Computed values

rev-vdW-DF2 with spin-orbit coupling predicts that a vdW bilayer of In$_2$S$_3$ with α-In$_2$Se$_3$-type layers stacked AbBcA BaCcB and their four-coordinate sides pointing away from each other (sites lettered from the bottom, anions in capitals) (remark: not checked against measurements; a layer's own planes slip at some shifts, so it may keep its form only by symmetry) has a difference in mean electrostatic potential at the atomic sites (upper layer minus lower) of 10.8 mV. detailed balance with unit sticking on r2SCAN+rVV10//rev-vdW-DF2 predicts that WOI$_3$* on Si-terminated t-WSi$_2$(112) (remark: the same calculation in rev-vdW-DF2 missed its lab check on binding energies; the surface itself rearranges; some starts fell apart, so it may be short-lived) has a log10 k$_{des}$ (s⁻¹) at 200 °C of -23.2, a log10 k$_{des}$ (s⁻¹) at 300 °C of -15.8 and a log10 k$_{des}$ (s⁻¹) at 400 °C of -10.6.